First-principles data

| crystal | system | functional | remark | result |
|---|---|---|---|---|
| PSG with a 1:8 P:Si atomic ratio (modeled as Si32P4O74) | reaction P-O + HCl → P-Cl + H-O of one molecule with one P-O bond, lowest found in a search over such bonds | r2SCAN on r2SCAN+rVV10 geometries | barely checked against measurements; the glass is a bond-switching model; probably about 0.2 eV too low, to judge by coupled cluster on molecules; a higher saddle may lie on the way | energy of the transition state with respect to the separated reactants (free molecule and glass) 1.52 eV |
| hydroxylated m-ZrO2(-111) with 4.5 × 10¹⁴ bridging OH/cm² | reaction [C2H3O2]* + MoO2Cl2 → Cl* + [C2H3O2]MoO2Cl* at a full inhibitor layer of acetic acid (bound by AcOH + OH* → C2H3O2* + H2O; 4.5 per nm²), less one molecule per cell,, 1.33 nm² cell | HSE06-D3(BJ)//r2SCAN+rVV10 | not checked against measurements; from a constrained structure, not a true saddle; the constraint may raise the top | transition-state energy relative to the separated reactants -0.42 eV; barrier height measured from the adsorbed state 1.72 eV |
| amorphous Si2N2O with 1.7 NH2, 3.4 OH and 3.4 NH per nm² | reaction O-H* + HfCl4 → O-HfCl3* + HCl, 1.18 nm² cell | r2SCAN+rVV10 | this method missed its lab check on barriers; its edge-sharing tetrahedra may be unusually reactive; one patch of a glass that a learned potential made; the saddle may be that of another motion; the slab has a lower form | transition-state energy relative to the separated reactants -0.90 eV |
| amorphous SiO2 with 4.1 OH per nm² | reaction [C4H9O3P]H* + MoO2Cl2 → [C4H9O3P]MoO2Cl* + HCl at a full inhibitor layer of butylphosphonic acid (bound by BuPO3H2 + OH* → PC4H10O3* + H2O; 3.4 per nm²), 1.45 nm² cell | r2SCAN+rVV10 | not checked against measurements; one patch of a glass that a learned potential made; the slab has a lower form | transition-state energy relative to the separated reactants -0.43 eV; barrier height measured from the adsorbed state 0.45 eV |
| organosilicate glass (SiCOH) with CH3/Si = 2/3 (Si27C18O45H54 model) | reaction Si-CH3 + HF → Si-F + CH4 of one molecule with one Si-CH3 bond, mean over 3 typical bonds | rev-vdW-DF2 on r2SCAN+rVV10 geometries | barely checked against measurements; the glass is a bond-switching model; probably about 0.2 eV too low, to judge by coupled cluster on molecules | energy of the transition state with respect to the separated reactants (free molecule and glass) 1.43 eV; energy barrier relative to the most stable pre-reaction complex at the bond 1.83 eV |
| β-Si3N4(0001) surface with OH and NH densities of 6.0 and 6.0 nm⁻², respectively | reaction O-H* + HfCl4 → O-HfCl3* + HCl at a full inhibitor layer of bis(dimethylamino)dimethylsilane (bound by SiMe2(NMe2)2 + H* → SiC4H12N* + C2H7N; 2.0 per nm²), 1.50 nm² cell | rev-vdW-DF2//r2SCAN+rVV10 | not checked against measurements; the slab has a lower form | transition-state energy relative to the separated reactants 0.81 eV; barrier height measured from the adsorbed state 1.48 eV; increase in TS energy caused by the inhibitor, relative to the uninhibited surface, each at its best site 0.51 eV; final-state energy with products adsorbed, relative to reactants at infinite separation 0.73 eV; reaction energy from the separated reactants to the separated products 0.76 eV |
| bare Ru(0001) surface | reaction Hf(NEtMe)4 → Hf(NEtMe)3* + NEtMe* (Hf(NEtMe)4 = tetrakis(ethylmethylamido)hafnium) at a full inhibitor layer of butylphosphonic acid (bound by BuPO3H2 → PC4H10O3* + ½ H2; 5.7 per nm²), 1.57 nm² cell | r2SCAN+rVV10 | not checked against measurements; a surface atom is drawn up, over an unknown barrier; the reference layer relaxed to a lower form; the top may be a constrained point on the way into the layer | transition-state energy relative to the separated reactants 6.78 eV; increase in TS energy caused by the inhibitor, relative to the uninhibited surface, each at its best site 9.87 eV |
| hydrogenated amorphous silicon carbonitride (a-SiCN:H, 39 at.% H, Si36N22C28H54 cell) | reaction Si-H + H2 → Si-H + H2 of one molecule with one Si-H bond, at one 1.48 Å bond picked for a low transition state, with the attacked Si bonded to 1 H and 3 C, and the leaving H to 1 Si | rev-vdW-DF2 on r2SCAN+rVV10 geometries | barely checked against measurements; the glass is a bond-switching model; other bonds change too; probably about 0.2 eV too low, to judge by coupled cluster on molecules; the highest of 2 saddles | energy of the transition state with respect to the separated reactants (free molecule and glass) 1.71 eV; energy barrier relative to the most stable pre-reaction complex at the bond 1.48 eV |
| amorphous Al2O3 with 7.2×10¹⁴ OH/cm² | reaction O-[C4H12NSi]* + Mo(NMe2)4 → O-Mo(NMe2)3* + [C4H12NSi]NMe2 (Mo(NMe2)4 = tetrakis(dimethylamido)molybdenum) at a full inhibitor layer of bis(dimethylamino)dimethylsilane (bound by SiMe2(NMe2)2 + H* → SiC4H12N* + C2H7N; 1.8 per nm²), 1.11 nm² cell | HSE06-D3(BJ)//r2SCAN+rVV10 | not checked against measurements; an unconfirmed saddle; its electronic state is in doubt; one patch of a glass that a learned potential made; the slab has a lower form | transition-state energy relative to the separated reactants 2.17 eV; barrier height measured from the adsorbed state 2.85 eV |
| TiN(111), with a full layer of O in the places of the next N, and H on one O in three | reaction Ru(tmm)(CO)3 → Ru(tmm)(CO)2* + CO (Ru(tmm)(CO)3 = tricarbonyl(trimethylenemethane)ruthenium) at a full inhibitor layer of trimethoxy(propyl)silane (bound by Si(nPr)(OMe)3 + H* → SiC5H13O2* + CH4O; 1.8 per nm²), less one molecule per cell,, 1.62 nm² cell | r2SCAN+rVV10 | not checked against measurements; a spectator ligand has slipped on or left its metal; from a constrained structure, not a true saddle; other bonds change too; the top may be a constrained point on the way into the layer | transition-state energy relative to the separated reactants 1.35 eV; barrier height measured from the adsorbed state 2.18 eV; increase in TS energy caused by the inhibitor, relative to the uninhibited surface, each at its best site 0.26 eV |
| bare Co(0001) | reaction Ru(EtCp)2 → C14H17Ru* + H* (by C-H scission; Ru(EtCp)2 = bis(ethylcyclopentadienyl)ruthenium) at a full inhibitor layer of acetylacetone (enol) (bound by Hacac → C5H7O2* + ½ H2; 2.7 per nm²), 1.47 nm² cell | rev-vdW-DF2//r2SCAN+rVV10 | not checked against measurements; the inhibitors move aside, over an unknown barrier | transition-state energy relative to the separated reactants 1.98 eV; barrier height measured from the adsorbed state 2.64 eV; increase in TS energy caused by the inhibitor, relative to the uninhibited surface, each at its best site 2.36 eV; final-state energy with products adsorbed, relative to reactants at infinite separation 0.79 eV |
| model native oxide of Cu: Cu2O(100), bridging OH coverage 5.6 per nm² | reaction MoOF4 → MoOF3* + F*, 1.43 nm² cell | r2SCAN+rVV10 | this method missed its lab check on barriers; a lower path may exist | transition-state energy relative to the separated reactants -0.82 eV |
| pristine C54-TiSi2(001) | reaction Ru(tmm)(CO)3 → Ru(tmm)(CO)2* + CO* (Ru(tmm)(CO)3 = tricarbonyl(trimethylenemethane)ruthenium) at a full inhibitor layer of butanethiol (bound by BuSH → C4H9S* + H*; 5.1 per nm²), 1.57 nm² cell | optB88-vdW//r2SCAN+rVV10 | not checked against measurements; a surface atom is drawn up, over an unknown barrier; from a constrained structure, not a true saddle; other bonds change too; the slab has a lower form | transition-state energy relative to the separated reactants 3.16 eV; barrier height measured from the adsorbed state 3.72 eV; increase in TS energy caused by the inhibitor, relative to the uninhibited surface, each at its best site 5.35 eV |
| silicon-rich hydrogenated amorphous silicon nitride (SiN:H) with 13% H (modelled as Si52N56H16) | reaction Si-Si + H2O → Si-OH + H-Si of one molecule with one Si-Si bond, lowest found in a search over such bonds | r2SCAN on r2SCAN+rVV10 geometries | barely checked against measurements; the glass is a bond-switching model; probably about 0.2 eV too low, to judge by coupled cluster on molecules | energy of the transition state with respect to the separated reactants (free molecule and glass) 0.33 eV |
| bare W(110) surface | reaction Mo(NMe2)4 → Mo(NMe2)3* + NMe2* (Mo(NMe2)4 = tetrakis(dimethylamido)molybdenum) at a full inhibitor layer of acetic acid (bound by AcOH → C2H3O2* + ½ H2; 7.4 per nm²), 1.48 nm² cell | optB88-vdW//r2SCAN+rVV10 | not checked against measurements; from a constrained structure, not a true saddle; the inhibitors move aside, over an unknown barrier | transition-state energy relative to the separated reactants 7.49 eV; barrier height measured from the adsorbed state 8.20 eV; increase in TS energy caused by the inhibitor, relative to the uninhibited surface, each at its best site 11.65 eV |
| (0001)-oriented hexagonal La2O3 with a hydroxyl-terminated surface carrying 10.0 OH sites per nm² | reaction aniline → NHPh* + H* (by N-H scission), 1.20 nm² cell | ωB97M-V//r2SCAN+rVV10 | r2SCAN+rVV10 missed its lab check on barriers; the slab has a lower form; the surface has many forms, and lower ones may exist | transition-state energy relative to the separated reactants -0.62 eV |
| amorphous TiO2 with 4.1×10¹⁴ OH/cm² | reaction O-[C5H13O2Si]* + MoO2Cl2 → O-MoOCl2(O[C5H13O2Si])* at a full inhibitor layer of trimethoxy(propyl)silane (bound by Si(nPr)(OMe)3 + H* → SiC5H13O2* + CH4O; 2.0 per nm²), 1.46 nm² cell | optB88-vdW//r2SCAN+rVV10 | not checked against measurements; an unconfirmed saddle; one patch of a glass that a learned potential made | transition-state energy relative to the separated reactants 0.48 eV; barrier height measured from the adsorbed state 1.91 eV |
| bare Mo(110) surface | reaction [C5H4N]* + Ru(tmm)(CO)3 → [C5H4N]Ru(tmm)(CO)2* + CO (Ru(tmm)(CO)3 = tricarbonyl(trimethylenemethane)ruthenium) at a full inhibitor layer of pyridine (bound by pyridine → C5H4N* + ½ H2; 4.6 per nm²), 1.54 nm² cell | r2SCAN+rVV10 | not checked against measurements; from a constrained structure, not a true saddle | transition-state energy relative to the separated reactants 4.13 eV; barrier height measured from the adsorbed state 4.63 eV |
| Si(100)-(2×1), with one H on each dimer atom | reaction Si-H* + MoO2Cl2 → Si-MoO2Cl* + HCl at a full inhibitor layer of butylphosphonic acid (bound by BuPO3H2 + H* → PC4H10O3* + H2; 5.1 per nm²), less one molecule per cell,, 1.18 nm² cell | optB88-vdW//r2SCAN+rVV10 | not checked against measurements; a higher saddle may lie on the way; from a constrained structure, not a true saddle; the true top may be higher | transition-state energy relative to the separated reactants 2.02 eV; barrier height measured from the adsorbed state 3.00 eV; increase in TS energy caused by the inhibitor, relative to the uninhibited surface, each at its best site 1.45 eV |
| glassy HfAl2O5 | reaction Al-O + NH3 → Al-NH2 + H-O of one molecule with one Al-O bond, at one 1.85 Å bond picked as typical, with the attacked Al bonded to 5 O, and the leaving O to 3 Al at angles of 100° and 131° to the bond | r2SCAN on r2SCAN+rVV10 geometries | barely checked against measurements; a learned potential made the glass; other bonds change too; probably about 0.2 eV too low, to judge by coupled cluster on molecules; the search is unsure in glasses with a metal | energy of the transition state with respect to the separated reactants (free molecule and glass) 2.89 eV |
| amorphous InGaZnO4 with 6.9×10¹⁴ OH/cm² | reaction [C6H6N]* + HfCl4 → Cl* + [C6H6N]HfCl3 at a full inhibitor layer of aniline (bound by aniline + OH* → C6H6N* + H2O; 4.3 per nm²), less one molecule per cell,, 1.16 nm² cell | HSE06-D3(BJ)//r2SCAN+rVV10 | not checked against measurements; from a constrained structure, not a true saddle; one patch of a glass that a learned potential made; the slab has a lower form | transition-state energy relative to the separated reactants -0.49 eV; barrier height measured from the adsorbed state 0.89 eV |
| methyl-terminated OSG (SiCOH) with Me/Si ≈ 0.33 (Si30C10O55H30 cell) | reaction Si-CH3 + H2 → Si-H + CH4 of one molecule with one Si-CH3 bond, at one 1.83 Å bond picked for a low product, with the attacked Si bonded to 3 O and 1 C, and the leaving C to 3 H and 1 Si at angles of 110°, 111° and 112° to the bond | rev-vdW-DF2 on r2SCAN+rVV10 geometries | barely checked against measurements; the glass is a bond-switching model; other bonds change too; probably about 0.2 eV too low, to judge by coupled cluster on molecules | energy of the transition state with respect to the separated reactants (free molecule and glass) 2.75 eV; energy barrier relative to the most stable pre-reaction complex at the bond 2.50 eV |
| bare Cu(111) surface | reaction Ru(tmm)(CO)3 → Ru(tmm)(CO)2* + CO* (Ru(tmm)(CO)3 = tricarbonyl(trimethylenemethane)ruthenium) at a full inhibitor layer of hexanethiol (bound by HexSH → C6H13S* + ½ H2; 6.1 per nm²), less one molecule per cell,, 1.48 nm² cell | optB88-vdW//r2SCAN+rVV10 | not checked against measurements; an unconfirmed saddle; the inhibitors move aside, over an unknown barrier | transition-state energy relative to the separated reactants 2.44 eV; barrier height measured from the adsorbed state 3.19 eV; increase in TS energy caused by the inhibitor, relative to the uninhibited surface, each at its best site 2.48 eV |
| glassy HfSiO4 | reaction Hf-O + H2 → Hf-H + H-O of one molecule with one Hf-O bond, at one 2.07 Å bond picked as typical, with the attacked Hf bonded to 6 O, and the leaving O to 1 Si and 2 Hf at angles of 100° and 141° to the bond | PBE0-D3(BJ) on r2SCAN+rVV10 geometries | barely checked against measurements; a learned potential made the glass; probably about 0.2 eV too low, to judge by coupled cluster on molecules; the search is unsure in glasses with a metal; the attacked bond doesn't fully break | energy of the transition state with respect to the separated reactants (free molecule and glass) 1.76 eV; energy barrier relative to the most stable pre-reaction complex at the bond 1.62 eV |
| amorphous HfO2 with 6.7 OH per nm² | reaction O-[C3H9Si]* + HfCp2Cl2 → O-Hf(C5H5)2Cl* + [C3H9Si]Cl (HfCp2Cl2 = dichlorobis(cyclopentadienyl)hafnium) at a full inhibitor layer of (dimethylamino)trimethylsilane (bound by SiMe3(NMe2) + H* → SiC3H9* + C2H7N; 2.5 per nm²), less one molecule per cell,, 1.19 nm² cell | optB88-vdW//r2SCAN+rVV10 | not checked against measurements; one patch of a glass that a learned potential made | transition-state energy relative to the separated reactants 1.53 eV; barrier height measured from the adsorbed state 2.84 eV; final-state energy with products adsorbed, relative to reactants at infinite separation -0.97 eV; reaction energy from the separated reactants to the separated products -0.09 eV |
| wurtzite CoO(0001) with 5.7 bridging OH per nm² (a model of cobalt's native oxide) | reaction MoCl5 → MoCl4* + Cl*, 1.40 nm² cell | rev-vdW-DF2//r2SCAN+rVV10 | r2SCAN+rVV10 missed its lab check on barriers; a higher saddle may lie on the way; a lower path may exist; other bonds change too; this method nearly closes the oxide's gap | transition-state energy relative to the separated reactants -3.72 eV |
| glassy CaMgSi2O6 | reaction Si-O + H2O → Si-OH + H-O of one molecule with one Si-O bond, at one 1.68 Å bond picked as typical, with the attacked Si bonded to 4 O, and the leaving O to 2 Si and 1 Ca at angles of 89° and 124° to the bond | rev-vdW-DF2 on r2SCAN+rVV10 geometries | barely checked against measurements; a learned potential made the glass; other bonds change too; probably about 0.2 eV too low, to judge by coupled cluster on molecules; the search is unsure in glasses with a metal; includes a lasting rearrangement of the glass | energy of the transition state with respect to the separated reactants (free molecule and glass) 1.31 eV |
| hydrogenated amorphous silicon, with 10% H (modelled as H12Si108) | reaction Si-H + H2O → Si-OH + H2 of one molecule with one Si-H bond, at one 1.5 Å bond picked for a low product, with the attacked Si bonded to 1 H and 3 Si, and the leaving H to 1 Si | rev-vdW-DF2 on r2SCAN+rVV10 geometries | barely checked against measurements; a learned potential made the glass; some cells of the glass have a lower form; probably about 0.2 eV too low, to judge by coupled cluster on molecules | energy of the transition state with respect to the separated reactants (free molecule and glass) 1.17 eV |